SiO2/Al0.25Ga0.75N structure with polar interfaces, N atom (bonded to 1 Si at 1.74 Å, 1 Al at 2.00 Å and 2 Ga at 2.02 to 2.05 Å; bonded to the added Si; 1.3 Å into the Al0.25Ga0.75N from the interface at the metal face (0001) of Al0.25Ga0.75N) at a Ga dangling bond (backed by three N) with Si in place of the Ga (charge +2; 1.6 Å into the Al0.25Ga0.75N from the interface at the metal face (0001) of Al0.25Ga0.75N) in a stack by r2SCAN ΔSCF on HSE06 geometries (remark: atoms' shifts narrowly missed their lab check; one small model of the interface) → N 1s binding energy shift referenced to the average in the interior of defect-free Al0.25Ga0.75N 1.45 eV
gas-phase reaction CrO2Cl2 + HI → CrO2ClI + HCl by PW6B95-D3(BJ)//ωB97X-D3(BJ) (remark: the same calculation in ωB97M-V missed its lab check on transition metals' reaction enthalpies) → enthalpy of reaction at 298 K -15.1 kJ/mol
reaction Rh(EtCp)(chd)* → Rh(chd)* + (EtCp)* on Rh(100), chd: 1,3-cyclohexadiene by r2SCAN+rVV10//rev-vdW-DF2 (remark: this method puts whole depositions too far uphill) → reaction energy with each species adsorbed separately -3.12 eV
amorphous In-Zn oxide (In:Zn = 1:2), O atom (bonded to 4 Zn; 3.76 Å from the defect) at an O vacancy holding two H (charge 0; as two H on metals; the missing O was bonded to 1 In and 3 Zn; nearest metals Zn at 1.8 Å, In at 1.8 Å, Zn at 2.2 Å, Zn at 2.7 Å and In at 3.2 Å) by HSE06 on r2SCAN geometries (remark: such values missed their lab check; a learned potential made the glass) → ¹⁷O C_Q 1.74 MHz
bond-scission step SiCl3N(C(CH3)(NCH3))(CH3)* -> SiCl2N(C(CH3)(NCH3))(CH3)* + Cl* on Sc/Si-terminated ScSi(010) in the c < a < b axis setting by optB88-vdW//rev-vdW-DF2 (remark: the same calculation in rev-vdW-DF2 missed its lab check; no saddle, as the path falls straight to the products; a reactant or product has no intact minimum) → barrier along the proposed path, relative to the gas-phase reactant -2.16 eV
H diffusion along the coincident-site Rh(111)/Si3N4(0001) heterointerface (β-Si3N4), 25:3 lattice match, 30° rotation, strains of 2% and 2% in Si3N4 by DFT (PBEsol) (remark: the same calculation in r2SCAN missed its lab check; an idealized interface) → energy difference between substitutional H and the most stable state of H there 0.91 eV, relative energy of interstitial H, referenced to the most stable H state there 0.00 eV
reaction N2H4* → 2 NH2* on Ru(10-15) precovered with 1.2 dmbd per nm², 1.69 nm² cell, dmbd: 2,3-dimethylbutadiene by r2SCAN+rVV10//rev-vdW-DF2 (remark: the same calculation in rev-vdW-DF2 missed its lab check on clean surfaces' barriers; the clean surface's cell may differ in width) → ETS(covered) − ETS(clean), both relative to the gas phase 0.34 eV
alpha-aluminum(III) oxide (R-3c), Zn on the Al site adjacent to Zn on the Al site, charge 0, spin 1, about Ci symmetry, nucleus: O with 3 Al at 1.83 to 1.97 Å and 1 Zn at 2.10 Å, 2.61 Å from the atom with the most spin, mean of 2 alike by r2SCAN on HSE06 geometries (remark: HSE06, which gave the structure, may spread the hole too far) → electric quadrupole interaction constant eQV_zz/h of O-17 1.80 MHz, Voronoi spin population of the atom 0.065 electrons
α-cristobalite SiO2(101) with 4.9 single silanols per nm², band of the Si-O stretch of OH bonded to Si (mixed with the motion of the slab's own bonds; bend of OH bonded to Si; the higher in wavenumber of 2 such; 2 modes per cell) at the reacting site after the step O-H* + SiMe3(OEt) → O-SiMe2(OEt)* + CH4, 1.6 nm² cell by r2SCAN+rVV10 (remark: not checked against measurements; the product may have lower forms) → infrared intensity I⊥ (per cell, field perpendicular to the surface plane) 21 km/mol
wurtzite GaN (P63mc), Li on Ga's site next to S on N's site, charge +1, spin 1, about Cs symmetry by r2SCAN on HSE06 geometries → total spin-up minus spin-down population of the Ga atoms -0.03 electrons, total spin-up minus spin-down population of the Li atoms 0.05 electrons, total spin-up minus spin-down population of the N atoms 1.89 electrons, total spin-up minus spin-down population of the S atoms 0.09 electrons
thermal ALD of NiSi on Ni/Si-terminated NiSi(111) from Ni(dmap)2, then SiH4, doses: 10 Pa for 2 s then 100 Pa for 10 s, with 5 s purges, dmap: 1-dimethylamino-2-propoxide by a mean-field microkinetic model on rev-vdW-DF2 (worse than guessing on published processes) (remark: this model missed its lab check; the precursor already loosens a ligand as it lands; the model has no sink for the precursor's carbon, so any that stays limits growth; saturation is unsure, as dense layers rebuild the surface; no growth of NiSi, with solid SiO2 favoured; that may be false, as this functional puts deposition too far uphill) → net areal density of Si atoms added per cycle at 300 °C 0.00 atoms/nm², net areal density of Ni atoms added per cycle at 400 °C 0.00 atoms/nm², net areal density of Si atoms added per cycle at 400 °C 0.00 atoms/nm²
surface reaction CH3CH(CH3)NCCH3* → CH3CH(CH3)NCCH2* + H* over η2-CuAl(001) (Al/Cu termination, b < c < a setting) by optB88-vdW//rev-vdW-DF2 (remark: not checked against measurements) → reaction energy with each species adsorbed separately 0.08 eV
bare β-Ga2O3(010), F atom (bonded to Ga of the surface) of reacted hexafluorobutadiene (split into F (on Ga) and C4F5 (on Ga and O)), coverage 0.73 per nm² by r2SCAN ΔSCF on r2SCAN+rVV10 geometries (remark: not checked against measurements; the surface is metastable, as it has a lower form; other products may be lower) → F 1s core-level shift vs. gas-phase C4F6 (F bonded to C, F–C bond length 1.31 Å) -4.90 eV, initial-state part of the F 1s shift (relative to F bonded to C in gaseous C4F6, F-C 1.31 Å) -3.20 eV, final-state (screening) part of the F 1s shift (relative to F bonded to C in gaseous C4F6, F-C 1.31 Å) -1.70 eV
HfC (Fm-3m), Al migration by the interstitial mechanism by PBEsol on r2SCAN geometries (remark: not checked against measurements) → migration barrier in all three dimensions 2.12 eV, formation energy of the highest transition state for Al migration, referenced to bulk Al 8.57 eV
Al7BN8 (Cm), Ba on the Al site, atomically ordered alloy, substitution at the 4b Wyckoff site, 4 neighbouring N atoms, average site–N distance 1.90 Å by r2SCAN meta-GGA → nearest-neighbour Ba–N distance, charge state -1 2.39 Å, Ba off-site displacement, q = -1 0.15 Å
reaction Ru(C6H6)(chd)* → Ru(chd)* + C6H6* on Al-terminated RuAl(100) precovered with 1.9 CH3CH(CH2)CH3 per nm², 1.61 nm² cell, chd: 1,3-cyclohexadiene by rev-vdW-DF2 (remark: this method missed its lab check on clean surfaces' barriers; only an estimate, as no saddle converged; it binds differently on the clean surface; the clean surface's value is doubtful) → ETS(covered) − ETS(clean), both relative to the gas phase -0.34 eV
beryllium- and germanium-codoped wurtzite AlN, with 8.33% and 8.33% of cation sites occupied, respectively, zero stress, one Al40Be4Ge4N48 SQS supercell, coherent switching path through the planar layered-hexagonal structure by DFT-LDA (remark: not checked against measurements) → ferroelectric switching energy barrier 224.7 meV per formula unit, energy of the switched state referenced to the as-built state, dopants staying on the same sites 0.0 meV per formula unit, half the switched polarization along c 138.2 μC/cm2
clean Cu(111), band of the symmetric N-C stretch of CH3 bonded to N (one mode per cell) at the reacting site after the step SiMe3(NMe2) → SiMe3* + NMe2*, slab model with a cell area of 0.9 nm² by DFT (PBEsol) (remark: such values missed their lab check in r2SCAN+rVV10; the product may have lower forms) → vibrational frequency in the harmonic approximation 924 cm^-1
reaction in which HF2⁻ cleaves the Hf–N bond of Hf(OH)3-NHHf(OH)3, a model fragment of an oxidised hafnium nitride surface, in an aqueous medium, explicit solvation by 3 further H2O, 1 mol dm⁻³ etchant, mechanism in which the metal first coordinates the new ligand by r2SCAN-D4/SMD//B3LYP-D4 (remark: this method missed its lab check; includes the metal's uptake of water; the metal may hold too few waters; forms with a further bridge, which can be much lower, were left out) → ΔG(INT1) at 25 °C relative to separated reactants (scissile bond intact, incoming non-water ligand coordinated to the metal) -197.2 kJ/mol, Gibbs energy of the Hf–F bond-forming transition state (TS2) at 25 °C measured from the reactants at infinite separation -171.2 kJ/mol, ΔG of the second intermediate vs. separated reactants (bond intact, new ligand other than H2O on the metal, 25 °C) -236.6 kJ/mol, G(product complex) − G(separated reactants) at 25 °C -295.0 kJ/mol
amorphous form of In2O3, O atom (bonded to 3 In; 3.32 Å from the defect) at interstitial H (charge -1; as H on metal; nearest metals In at 1.7 Å, In at 2.2 Å, In at 2.6 Å, In at 2.8 Å and In at 2.9 Å) by LAK on r2SCAN geometries (remark: such values missed their lab check; a learned potential made the glass; usually not the lowest form at this charge) → ¹⁷O C_Q 3.97 MHz
c-Ge (Fd-3m) containing 1.4×10²¹ Be atoms per cm³ on lattice sites (3.12 at.%), periodic neutral impurities, r2SCAN lattice of the undoped host, spin-orbit coupling neglected, conduction band minimum taken at the L point by TASK on r2SCAN geometries (remark: the same calculation in HSE06 missed its lab check; the band edge that is followed isn't the host's outermost in this method) → calculated dopant-induced band-gap change ΔEg between host-derived band edges -0.058 eV
gas-phase reaction MoCl3F3 + HCl → MoCl4F2 + HF by ωB97X-D3(BJ) → Mo–F bond distance (reacting bond, first reactant) 1.84 Å, Mayer bond index for the Mo-F bond that reacts in the first reactant 0.95, q(Mo) (Hirshfeld, reactant 1) 0.92 e, H–Cl interatomic distance for the bond undergoing reaction in the second reactant 1.28 Å, Mayer bond order of the second reactant's reacting hydrogen–chlorine bond 0.99
Cu(dmap)2* to Cu(CH3N(CH3)CH2C(CH3)O)(dmap)* + H* step on Al-terminated θ-CuAl2(001) at a C2H5 precoverage of 5.5 per nm², 1.83 nm² cell, dmap: 1-dimethylamino-2-propoxide by optB88-vdW//rev-vdW-DF2 (remark: the same calculation in rev-vdW-DF2 missed its lab check on clean surfaces' barriers; the surface itself rearranges; the layer rearranges into a higher form than its reference, and a lower one may exist; an adsorbed state may be short-lived; it may split as it lands) → activation barrier relative to the adsorbed reactant 2.17 eV
bare β-Si3N4(0001), C atom (bonded to O and Mo, and to N of the surface; one of 2 alike) of intact adsorbed Mo(CO)6, coverage 0.67 per nm² by HSE06 ΔSCF on r2SCAN+rVV10 geometries (remark: not checked against measurements; the surface is metastable, as it has a lower form; at best metastable, as a reacted form is lower; less sure, as electrons probably drifted into a level that the hole pulls down) → C 1s XPS chemical shift vs. C bonded to O and Mo in gaseous molybdenum hexacarbonyl -0.95 eV